Relaxed structures from a DFT study of interstitial O near the interface of SiO2 on Si(111)

They can include metastable forms and reference structures, such as a clean host or a free molecule. Learned potentials proposed many of the starting structures, and made any amorphous part.

A periodic cell (H6O86Si182), relaxed in r2SCAN:
274
Lattice="11.5491 0 0 0 13.3358 0 -0.2515 0.7446 30.4363" pbc="T T T"
Si 9.534 3.622 0.546
Si 7.608 0.197 0.639
Si 11.437 0.283 0.689
Si 1.943 3.449 0.743
Si 0.02 6.897 0.72
Si 3.738 6.932 0.726
Si 1.85 10.275 0.711
Si 5.603 10.331 0.693
Si 9.587 10.263 0.661
Si 3.774 0.386 0.778
Si 5.664 3.597 0.807
Si 7.606 6.848 0.832
Si 7.59 9.165 1.334
Si 7.639 2.461 1.38
Si 11.446 2.507 1.438
Si 1.845 12.518 1.431
Si 1.885 5.717 1.48
Si 9.601 5.804 1.471
Si 11.489 9.135 1.476
Si 3.747 9.15 1.516
Si 5.67 12.523 1.5
Si 9.539 12.472 1.471
Si 5.648 5.816 1.565
Si 3.812 2.498 1.747
Si 7.619 9.159 3.74
Si 7.645 2.472 3.774
Si 11.468 2.494 3.815
Si 1.87 5.775 3.843
Si 9.586 5.804 3.828
Si 11.478 9.142 3.829
Si 1.847 12.498 3.806
Si 9.548 12.481 3.825
Si 5.683 5.823 3.897
Si 3.773 9.152 3.86
Si 5.692 12.5 3.854
Si 3.791 2.487 4.037
Si 9.552 1.37 4.606
Si 7.64 4.699 4.586
Si 11.487 4.696 4.642
Si 1.849 8.016 4.607
Si 9.535 8.043 4.587
Si 5.714 8.059 4.621
Si 3.761 11.384 4.628
Si 7.621 11.363 4.596
Si 11.476 11.372 4.604
Si 1.823 1.363 4.655
Si 5.744 1.368 4.668
Si 3.779 4.722 4.716
Si 7.648 4.71 6.948
Si 1.837 1.36 7.014
Si 5.735 1.364 7.012
Si 9.556 1.371 6.97
Si -0.057 4.705 6.99
Si 3.79 4.718 7.041
Si 1.86 8.029 6.961
Si 9.551 8.043 6.962
Si 5.721 8.056 6.979
Si 3.775 11.38 6.989
Si 7.635 11.364 6.962
Si 11.477 11.373 6.964
Si 9.558 3.596 7.749
Si 1.843 10.251 7.748
Si 7.647 0.241 7.774
Si 11.458 0.246 7.789
Si 3.785 0.265 7.784
Si 1.86 3.593 7.78
Si 5.735 3.599 7.756
Si 3.791 6.947 7.771
Si 7.632 6.929 7.767
Si 11.482 6.934 7.755
Si 5.708 10.274 7.77
Si 9.557 10.262 7.768
Si 1.876 3.6 10.124
Si 5.752 3.599 10.098
Si 9.567 3.604 10.098
Si -0.047 6.937 10.116
Si 3.799 6.938 10.118
Si 7.637 6.936 10.136
Si 1.841 10.244 10.102
Si 5.715 10.273 10.129
Si 9.563 10.27 10.139
Si 7.643 13.58 10.127
Si 3.789 0.266 10.152
Si 11.458 13.582 10.15
Si -0.064 2.492 10.872
Si 3.824 2.518 10.883
Si 7.662 2.469 10.89
Si 1.882 5.822 10.909
Si 5.707 5.806 10.911
Si 9.577 5.829 10.884
Si -0.078 9.143 10.945
Si 3.778 9.16 10.882
Si 7.639 9.165 10.926
Si 1.847 12.459 10.884
Si 5.718 12.486 10.939
Si 9.531 12.478 10.982
Si -0.038 2.506 13.209
Si 3.856 2.543 13.23
Si 7.691 2.468 13.24
Si 9.6 5.836 13.231
Si 3.773 9.158 13.223
Si 1.839 12.442 13.229
Si 1.906 5.823 13.271
Si 5.705 5.794 13.272
Si -0.087 9.133 13.323
Si 7.645 9.171 13.292
Si 5.716 12.481 13.308
Si 9.508 12.492 13.365
Si 1.921 1.374 13.818
Si 7.684 4.701 13.943
Si 5.75 1.395 14.032
Si -0.026 4.719 14.018
Si 5.698 8.038 13.958
Si 3.772 11.361 14.034
Si 9.623 1.415 14.099
Si 1.879 8.04 14.059
Si 9.521 8.015 14.13
Si -0.112 11.369 14.076
Si 3.789 4.723 14.194
Si 7.583 11.351 14.223
Si 2.023 1.357 16.093
Si 7.732 4.659 16.258
Si 5.656 7.97 16.274
Si 5.701 1.436 16.374
Si 0.052 4.778 16.365
Si 1.898 8.066 16.415
Si 3.733 11.348 16.381
Si 11.352 11.372 16.433
Si 9.898 1.543 16.466
Si 9.477 7.955 16.522
Si 7.443 11.218 16.65
Si 3.789 4.714 16.651
Si 0.222 13.618 17.017
Si 3.826 13.592 17.041
Si 1.755 10.302 17.105
O 8.794 0.622 17.233
Si 1.837 3.439 17.157
Si 5.836 3.648 17.177
Si 9.702 3.768 17.235
Si 7.454 6.785 17.173
Si -0.021 6.98 17.18
Si 3.824 7.013 17.338
Si 5.486 10.059 17.283
Si 9.457 10.161 17.336
Si 7.275 13.441 17.392
H 3.753 13.652 18.518
O 0.618 13.733 18.623
O 1.516 2.97 18.724
O 6.928 6.463 18.732
O 1.665 10.336 18.739
O 6.193 3.858 18.783
O 9.778 3.973 18.879
O 4.098 7.403 18.946
O 5.204 9.803 18.91
O 9.53 9.88 18.975
O 6.974 13.638 18.994
Si 1.187 1.604 19.542
Si 0.155 6.881 19.514
Si 6.589 5.164 19.672
H 1.191 5.895 19.901
Si 4.498 8.692 19.887
O 10.233 6.347 20.045
O 0.568 8.345 20.133
Si 9.552 4.871 20.221
Si 1.6 9.605 20.169
O 8 11.596 20.153
Si 7.893 13.195 20.242
O 9.368 0.524 20.265
O 2.521 1.091 20.293
Si 8.9 10.289 20.409
O 7.957 4.905 20.495
O 0.048 1.872 20.649
O 3.111 9.184 20.557
O 5.319 5.352 20.671
O 7.953 9.168 21.082
O 5.49 8.458 21.169
O 1.115 10.719 21.227
Si 10.504 0.909 21.354
O 10.225 4.228 21.523
O 10.065 10.58 21.465
O 4.767 1.341 21.573
O 7.199 13.631 21.604
Si 3.165 1.443 21.719
O 11.217 12.895 21.884
Si -0.16 11.295 22.019
Si 6.671 9.137 22.073
O 2.727 2.945 22.155
Si 5.176 5.491 22.278
Si 5.985 0.814 22.486
O 9.911 1.821 22.565
O 1.359 6.813 22.578
O 6.271 10.619 22.603
O 6.616 6.096 22.679
O 3.908 6.403 22.745
Si 10.422 3.345 22.85
O 2.622 13.752 22.858
H 0.582 7.236 22.951
O 5.119 4.082 23.07
O 0.408 3.297 23.267
O 6.561 1.961 23.446
O 5.462 12.945 23.399
Si 1.975 3.349 23.541
O 7.044 8.406 23.492
Si 2.52 6.323 23.6
O 0.001 10.89 23.561
Si 5.997 11.524 23.914
Si 6.989 6.881 24.025
O 9.691 4.038 24.1
O 2.384 4.792 24.072
Si 5.976 3.265 24.165
Si 2.262 0.68 24.425
O 8.397 6.33 24.636
O 2.369 2.27 24.68
O 0.734 13.593 24.68
O 7.221 4.045 24.804
O 4.803 10.968 24.847
O 7.311 11.724 24.856
H 9.842 13.076 24.876
O 2.361 7.144 24.997
Si 0.697 10.578 24.971
O 2.281 10.846 24.963
Si 8.636 4.764 25.055
O 5.76 6.573 25.059
O 0.548 9.01 25.28
O 4.999 2.883 25.39
O 3.293 13.207 25.37
Si 3.529 11.621 25.605
Si 11.09 13.053 25.635
Si 1.456 7.934 26.078
O -0.003 11.543 26.064
Si 7.525 11.971 26.446
O 9.09 4.655 26.604
Si 5.719 6.261 26.654
O 7.509 13.543 26.82
O 8.93 11.297 26.892
O 10.93 13.969 26.946
Si 5.085 3.261 26.957
O 0.337 7.123 26.951
O 5.818 4.706 27.077
O 7.018 7.062 27.143
O 2.463 8.596 27.166
O 3.739 11.422 27.2
O 4.343 6.784 27.287
O 6.354 11.258 27.272
O 3.625 3.337 27.616
O 5.902 2.116 27.737
O 8.47 2.418 27.798
O 10.926 3.155 27.795
O 10.627 9.37 27.785
O 1.558 1.768 27.906
Si 9.412 3.713 27.882
Si 7.297 1.344 27.951
Si -0.042 1.66 28.034
Si 3.742 8.081 28.018
O 4.889 9.213 28.037
Si 5.009 10.822 28.011
O 9.456 7.051 28.073
Si 10.899 7.78 28.063
Si 9.311 10.277 28.086
Si 7.961 7.633 28.287
O 8.068 9.245 28.27
Si 2.673 2.628 28.697
O 9.216 4.441 29.322
O 7.325 14.047 29.436
O 11.081 1.083 29.482
O 0.004 7.603 29.522
O 3.337 7.694 29.522
O 9.484 11.119 29.452
O 5.063 11.351 29.526
O 3.501 1.567 29.613
O 1.957 3.798 29.584
O 7.268 7.206 29.666
H 1.619 10.976 29.654
H 5.244 4.359 29.763

A periodic cell (H6O86Si182), relaxed in r2SCAN:
274
Lattice="11.5491 0 0 0 13.3358 0 -0.2515 0.7446 30.4363" pbc="T T T"
Si 7.605 0.185 0.631
Si 9.534 3.612 0.563
Si 11.428 0.266 0.658
Si 1.96 3.443 0.702
Si 0.019 6.881 0.709
Si 3.74 6.931 0.722
Si 9.575 10.249 0.656
Si 1.842 10.264 0.702
Si 5.59 10.318 0.66
Si 3.776 0.38 0.754
Si 5.666 3.588 0.799
Si 7.608 6.841 0.832
Si 7.576 9.157 1.329
Si 7.636 2.448 1.383
Si 11.46 2.493 1.408
Si 1.84 12.512 1.409
Si 1.888 5.706 1.465
Si 9.599 5.796 1.478
Si 3.74 9.147 1.512
Si 11.48 9.122 1.466
Si 5.663 12.508 1.482
Si 9.535 12.461 1.462
Si 5.646 5.808 1.56
Si 3.812 2.488 1.733
Si 7.603 9.151 3.737
Si 7.633 2.462 3.776
Si 11.466 2.484 3.795
Si 1.862 5.766 3.833
Si 9.573 5.796 3.833
Si 11.465 9.132 3.822
Si 1.836 12.491 3.791
Si 5.679 12.489 3.841
Si 9.538 12.472 3.818
Si 5.671 5.813 3.895
Si 3.762 9.147 3.857
Si 3.78 2.478 4.025
Si 1.813 1.353 4.649
Si 9.546 1.362 4.597
Si 7.626 4.69 4.592
Si 11.478 4.686 4.635
Si 1.837 8.008 4.601
Si 9.521 8.036 4.586
Si 5.699 8.051 4.62
Si 3.747 11.379 4.623
Si 7.608 11.356 4.59
Si 11.466 11.364 4.596
Si 5.729 1.357 4.666
Si 3.765 4.711 4.716
Si 1.821 1.352 7.012
Si 5.714 1.357 7.014
Si 9.543 1.364 6.964
Si 3.768 4.707 7.045
Si 7.626 4.702 6.958
Si 11.474 4.697 6.987
Si 1.841 8.024 6.96
Si 5.7 8.048 6.98
Si 9.531 8.038 6.962
Si 3.756 11.375 6.988
Si 7.617 11.358 6.958
Si 11.46 11.366 6.961
Si 9.54 3.588 7.75
Si 7.631 0.236 7.771
Si 11.442 0.239 7.789
Si 3.765 0.258 7.794
Si 1.834 3.582 7.786
Si 5.711 3.59 7.77
Si 3.769 6.938 7.773
Si 7.612 6.925 7.773
Si 11.463 6.929 7.755
Si 1.825 10.246 7.751
Si 5.689 10.268 7.768
Si 9.538 10.257 7.767
Si 1.836 3.589 10.134
Si 5.717 3.594 10.119
Si 9.542 3.596 10.101
Si -0.073 6.936 10.12
Si 3.771 6.931 10.121
Si 7.611 6.935 10.145
Si 1.82 10.244 10.11
Si 5.692 10.268 10.129
Si 9.54 10.265 10.139
Si 7.622 13.574 10.126
Si 3.766 0.26 10.166
Si 11.436 13.576 10.153
Si 3.78 2.512 10.902
Si 7.636 2.462 10.892
Si 11.447 2.478 10.898
Si 1.851 5.814 10.913
Si 5.679 5.808 10.924
Si 9.552 5.823 10.884
Si 3.755 9.154 10.885
Si 7.615 9.167 10.938
Si 1.821 12.458 10.904
Si 5.7 12.478 10.948
Si 11.448 9.145 10.953
Si 9.511 12.473 10.982
Si -0.095 2.484 13.245
Si 7.651 2.462 13.241
Si 9.57 5.829 13.229
Si 3.75 9.153 13.226
Si 3.791 2.543 13.252
Si 1.867 5.815 13.276
Si 5.674 5.802 13.289
Si 11.435 9.141 13.334
Si 7.618 9.182 13.309
Si 1.81 12.443 13.256
Si 5.702 12.48 13.32
Si 9.483 12.483 13.365
Si 1.865 1.368 13.885
Si 7.652 4.696 13.94
Si 5.697 1.405 14.013
Si -0.066 4.706 14.029
Si 5.676 8.049 13.984
Si 3.755 11.356 14.033
Si 9.558 1.387 14.135
Si 1.85 8.034 14.054
Si 9.495 8.011 14.121
Si 11.406 11.376 14.113
Si 3.753 4.732 14.204
Si 7.576 11.362 14.266
Si 1.904 1.349 16.178
Si 5.684 1.427 16.348
Si 7.682 4.664 16.254
Si 5.667 8.055 16.309
Si -0.028 4.728 16.377
Si 1.86 8.042 16.407
Si 3.729 11.343 16.376
Si 9.591 1.421 16.532
Si 9.457 7.944 16.506
Si 11.346 11.373 16.485
Si 3.754 4.747 16.661
Si 7.538 11.351 16.73
Si 3.79 13.579 17.04
Si 1.752 10.28 17.089
Si 0.042 13.638 17.141
Si 1.793 3.467 17.186
Si 5.787 3.65 17.163
Si 9.612 3.696 17.248
Si 7.437 6.796 17.159
Si -0.064 6.943 17.178
Si 7.571 13.707 17.209
Si 3.816 7.068 17.348
Si 5.529 10.166 17.337
Si 9.484 10.122 17.376
H 3.786 13.587 18.519
O 0.478 0.517 18.737
O 6.932 6.475 18.723
O 1.657 10.303 18.722
O 7.334 0.804 18.808
O 1.481 3.039 18.771
O 6.156 3.875 18.768
O 9.761 3.947 18.882
O 5.171 9.86 18.943
O 4.044 7.469 18.961
O 9.599 9.707 19
Si 0.144 6.857 19.511
Si 1.23 1.668 19.603
Si 6.585 5.172 19.651
O 8.876 12.257 19.703
H 1.195 5.88 19.876
Si 4.445 8.751 19.912
O 7.792 11.274 19.978
O 10.239 6.306 20.073
O 0.559 8.316 20.147
Si 8.158 13.695 20.104
O 2.637 1.153 20.213
Si 9.538 4.837 20.229
Si 1.546 9.613 20.166
O 9.455 1.244 20.419
Si 8.878 10.083 20.4
O 7.943 4.888 20.481
O 3.062 9.249 20.599
O 5.335 5.394 20.664
O 0.319 1.912 20.912
O 7.925 8.982 21.089
O 0.967 10.754 21.149
O 5.427 8.489 21.194
O 7.241 13.601 21.399
Si 10.63 1.085 21.531
O 4.842 1.355 21.517
O 10.179 4.174 21.54
O 9.928 10.515 21.529
Si 3.244 1.475 21.67
O 11.01 12.887 21.841
Si 11.258 11.292 21.996
Si 6.644 9.104 22.087
O 2.833 2.97 22.155
Si 5.24 5.516 22.271
Si 6.095 0.821 22.371
O 1.433 6.647 22.582
O 6.35 10.629 22.554
O 6.677 6.13 22.678
O 3.99 6.444 22.753
O 2.665 13.772 22.786
O 10.195 1.907 22.863
Si 10.56 3.497 22.945
H 0.583 6.909 22.943
O 5.218 4.091 23.034
O 0.564 3.663 23.238
O 6.704 1.983 23.301
O 5.601 12.975 23.323
Si 2.108 3.417 23.543
O 6.97 8.433 23.547
O -0.021 10.909 23.531
Si 2.623 6.3 23.631
Si 6.065 11.538 23.86
Si 6.089 3.242 24.093
Si 6.976 6.9 24.055
O 9.84 4.232 24.172
O 2.665 4.779 24.166
Si 2.277 0.678 24.351
O 2.356 2.261 24.644
O 0.748 13.579 24.591
O 8.379 6.387 24.702
O 7.326 4.021 24.751
O 4.833 11.005 24.756
O 7.354 11.713 24.838
H 9.859 13.06 24.842
Si 0.712 10.592 24.926
O 2.302 10.846 24.884
O 2.374 7.165 24.985
Si 8.677 4.825 25.091
O 5.737 6.545 25.059
O 5.113 2.799 25.306
O 0.558 9.031 25.265
O 3.307 13.208 25.3
Si 3.552 11.622 25.529
Si 11.116 13.064 25.583
O 0.042 11.566 26.033
Si 1.458 7.949 26.061
Si 7.554 11.959 26.428
O 9.075 4.672 26.647
Si 5.698 6.222 26.651
O 7.551 13.529 26.808
O 10.956 0.667 26.878
Si 5.105 3.197 26.877
O 0.336 7.129 26.925
O 8.954 11.28 26.878
O 5.804 4.656 27.016
O 3.764 11.408 27.124
O 6.997 7.012 27.157
O 2.465 8.592 27.16
O 6.369 11.255 27.245
O 4.328 6.747 27.298
O 3.632 3.258 27.516
O 5.913 2.075 27.7
O 8.477 2.41 27.809
O 10.927 3.157 27.811
O 10.633 9.361 27.79
Si 7.313 1.323 27.94
O 1.556 1.755 27.911
Si 9.411 3.711 27.904
Si -0.044 1.655 28.016
Si 10.899 7.769 28.05
Si 3.747 8.071 28.003
O 4.903 9.195 27.976
Si 5.017 10.806 27.964
O 9.454 7.042 28.051
Si 9.309 10.257 28.077
O 8.061 9.225 28.229
Si 7.956 7.613 28.274
Si 2.699 2.616 28.658
O 9.208 4.438 29.34
O 11.061 1.045 29.447
O 9.459 11.096 29.446
O 7.323 14.031 29.428
O 2.017 3.812 29.542
O -0.001 7.572 29.51
O 3.353 7.717 29.517
O 5.045 11.318 29.488
O 3.525 1.565 29.589
H 1.613 10.958 29.645
O 7.281 7.204 29.666
H 5.251 4.346 29.753

A periodic cell (H6O86Si182, charge +1, net moment 1 μB), relaxed in r2SCAN:
274
Lattice="11.5491 0 0 0 13.3358 0 -0.2515 0.7446 30.4363" pbc="T T T"
Si 9.531 3.62 0.54
Si 7.605 0.194 0.63
Si 11.432 0.28 0.68
Si 1.941 3.443 0.732
Si 0.019 6.893 0.714
Si 3.735 6.929 0.719
Si 1.847 10.271 0.704
Si 5.598 10.329 0.687
Si 9.584 10.26 0.655
Si 3.77 0.384 0.768
Si 5.664 3.595 0.8
Si 7.605 6.845 0.827
Si 7.59 9.164 1.334
Si 7.641 2.459 1.378
Si 11.448 2.505 1.435
Si 1.844 12.516 1.428
Si 1.888 5.713 1.48
Si 9.604 5.802 1.47
Si 3.747 9.149 1.514
Si 11.49 9.133 1.474
Si 5.671 12.523 1.499
Si 9.539 12.47 1.47
Si 5.649 5.815 1.564
Si 3.817 2.498 1.742
Si 7.616 9.157 3.736
Si 7.642 2.47 3.769
Si 11.465 2.491 3.81
Si 1.867 5.772 3.84
Si 9.582 5.802 3.824
Si 11.474 9.139 3.825
Si 1.844 12.495 3.801
Si 5.688 12.497 3.85
Si 9.544 12.478 3.822
Si 5.68 5.821 3.894
Si 3.77 9.149 3.856
Si 3.787 2.485 4.03
Si 9.552 1.368 4.606
Si 7.641 4.697 4.587
Si 11.487 4.694 4.642
Si 1.849 8.014 4.607
Si 9.535 8.042 4.588
Si 5.714 8.059 4.622
Si 3.76 11.382 4.627
Si 7.62 11.361 4.597
Si 11.476 11.37 4.604
Si 1.823 1.361 4.655
Si 5.745 1.367 4.667
Si 3.78 4.721 4.717
Si 7.645 4.708 6.947
Si 1.834 1.358 7.012
Si 5.731 1.362 7.01
Si 9.553 1.368 6.968
Si 3.787 4.715 7.04
Si 11.489 4.702 6.989
Si 1.857 8.026 6.96
Si 9.548 8.041 6.961
Si 5.718 8.054 6.978
Si 3.771 11.377 6.987
Si 7.632 11.361 6.96
Si 11.474 11.37 6.962
Si 7.647 0.24 7.775
Si 11.458 0.244 7.791
Si 3.784 0.264 7.786
Si 1.859 3.591 7.782
Si 5.735 3.597 7.758
Si 9.558 3.595 7.751
Si 3.791 6.946 7.773
Si 7.632 6.928 7.769
Si 11.482 6.933 7.758
Si 1.842 10.249 7.75
Si 5.707 10.273 7.772
Si 9.556 10.261 7.77
Si 1.873 3.598 10.124
Si 5.749 3.598 10.099
Si 9.564 3.601 10.098
Si -0.05 6.935 10.116
Si 3.796 6.935 10.118
Si 7.634 6.934 10.136
Si 1.837 10.242 10.104
Si 5.712 10.271 10.13
Si 9.559 10.268 10.139
Si 7.64 13.578 10.127
Si 3.786 0.264 10.152
Si 11.454 13.58 10.15
Si -0.064 2.491 10.874
Si 3.824 2.517 10.886
Si 7.662 2.467 10.894
Si 1.882 5.821 10.913
Si 5.707 5.805 10.915
Si 9.577 5.828 10.887
Si -0.079 9.142 10.95
Si 3.777 9.159 10.885
Si 7.639 9.164 10.929
Si 1.846 12.458 10.888
Si 5.717 12.485 10.944
Si 9.531 12.477 10.987
Si -0.04 2.505 13.209
Si 3.853 2.542 13.231
Si 7.687 2.465 13.242
Si 9.598 5.833 13.232
Si 3.77 9.155 13.224
Si 1.835 12.439 13.232
Si 1.904 5.821 13.273
Si 5.701 5.791 13.275
Si -0.091 9.131 13.326
Si 7.642 9.169 13.293
Si 5.713 12.479 13.311
Si 9.503 12.49 13.368
Si 1.922 1.373 13.823
Si 7.685 4.7 13.947
Si 5.748 1.394 14.039
Si -0.026 4.718 14.022
Si 5.699 8.037 13.963
Si 3.772 11.359 14.039
Si 9.625 1.415 14.104
Si 1.879 8.039 14.065
Si 9.52 8.013 14.136
Si -0.113 11.368 14.084
Si 3.789 4.723 14.202
Si 7.582 11.349 14.231
Si 2.02 1.354 16.097
Si 7.729 4.655 16.26
Si 5.653 7.966 16.277
Si 5.693 1.434 16.379
Si 0.049 4.777 16.367
Si 1.892 8.063 16.419
Si 3.728 11.345 16.384
Si 11.346 11.369 16.438
Si 9.896 1.543 16.469
Si 9.474 7.949 16.526
Si 3.785 4.712 16.656
Si 7.441 11.216 16.655
Si 0.223 13.614 17.025
Si 1.754 10.301 17.113
Si 3.824 13.588 17.05
O 8.79 0.62 17.227
Si 1.836 3.437 17.165
Si 5.836 3.647 17.185
Si 9.703 3.769 17.244
Si 7.454 6.783 17.18
Si -0.022 6.978 17.19
Si 3.823 7.014 17.346
Si 5.486 10.059 17.291
Si 9.456 10.155 17.345
Si 7.273 13.441 17.401
H 3.751 13.646 18.528
O 0.619 13.732 18.628
O 1.511 2.968 18.726
O 6.928 6.461 18.734
O 1.663 10.336 18.743
O 6.194 3.858 18.786
O 9.778 3.976 18.884
O 4.096 7.404 18.949
O 5.199 9.802 18.912
O 9.531 9.867 18.977
O 6.973 13.643 18.998
Si 0.155 6.88 19.527
Si 1.185 1.603 19.551
Si 6.588 5.163 19.68
H 1.194 5.894 19.903
Si 4.495 8.692 19.896
O 10.232 6.348 20.048
O 0.566 8.347 20.136
O 8.005 11.595 20.131
Si 9.553 4.872 20.23
Si 1.597 9.608 20.177
Si 7.893 13.191 20.246
O 9.363 0.529 20.27
O 2.52 1.092 20.295
Si 8.898 10.288 20.411
O 7.958 4.905 20.499
O 3.107 9.185 20.56
O 0.042 1.874 20.651
O 5.316 5.353 20.672
O 7.948 9.172 21.083
O 5.489 8.458 21.172
O 1.112 10.724 21.23
Si 10.498 0.911 21.361
O 10.229 4.229 21.528
O 10.062 10.585 21.464
O 4.767 1.333 21.571
O 7.194 13.607 21.61
Si 3.167 1.44 21.723
O 11.214 12.898 21.887
Si -0.164 11.299 22.024
Si 6.668 9.141 22.078
O 2.73 2.943 22.158
Si 5.173 5.494 22.281
Si 5.984 0.81 22.488
O 9.907 1.825 22.57
O 1.35 6.806 22.578
O 6.264 10.624 22.601
O 6.612 6.103 22.677
O 3.903 6.405 22.741
Si 10.425 3.346 22.856
O 2.62 13.749 22.86
H 0.572 7.221 22.954
O 5.118 4.085 23.071
O 0.412 3.293 23.268
O 6.57 1.966 23.431
O 5.459 12.951 23.414
Si 1.978 3.348 23.544
O 7.041 8.411 23.496
Si 2.516 6.321 23.598
O -0.005 10.889 23.563
Si 5.991 11.525 23.917
Si 6.987 6.885 24.025
O 9.697 4.045 24.105
O 2.386 4.791 24.075
Si 5.98 3.264 24.159
Si 2.259 0.679 24.427
O 8.394 6.334 24.637
O 2.371 2.268 24.683
O 0.729 13.595 24.678
O 7.223 4.046 24.801
O 4.8 10.966 24.849
O 7.308 11.718 24.856
H 9.837 13.071 24.871
O 2.358 7.146 24.994
Si 0.692 10.577 24.973
O 2.277 10.84 24.964
Si 8.635 4.768 25.053
O 5.757 6.574 25.058
O 0.54 9.009 25.284
O 5.007 2.871 25.384
O 3.285 13.204 25.375
Si 3.524 11.618 25.604
Si 11.085 13.052 25.63
Si 1.453 7.934 26.075
O -0.006 11.544 26.066
Si 7.523 11.968 26.444
O 9.086 4.657 26.605
Si 5.715 6.258 26.65
O 7.508 13.54 26.818
Si 5.085 3.256 26.949
O 8.928 11.293 26.892
O 10.919 13.97 26.941
O 0.337 7.118 26.951
O 5.813 4.702 27.072
O 7.015 7.056 27.144
O 2.46 8.594 27.166
O 3.734 11.417 27.201
O 4.341 6.78 27.288
O 6.353 11.256 27.276
O 3.623 3.33 27.606
O 5.901 2.115 27.74
O 8.47 2.416 27.803
O 10.925 3.155 27.798
O 10.626 9.367 27.789
Si 7.295 1.342 27.945
O 1.552 1.761 27.905
Si 9.41 3.712 27.878
Si -0.049 1.658 28.027
Si 3.739 8.079 28.013
O 4.887 9.21 28.044
Si 5.006 10.819 28.007
O 9.455 7.047 28.076
Si 10.898 7.776 28.059
Si 9.309 10.273 28.083
Si 7.96 7.629 28.284
O 8.067 9.242 28.275
Si 2.671 2.624 28.685
O 9.213 4.441 29.321
O 7.322 14.043 29.433
O 11.076 1.08 29.478
O 0.004 7.598 29.521
O 3.332 7.689 29.519
O 9.483 11.116 29.451
O 5.059 11.35 29.525
O 3.498 1.566 29.609
O 1.959 3.794 29.579
H 1.615 10.973 29.648
O 7.269 7.201 29.666
H 5.245 4.357 29.756
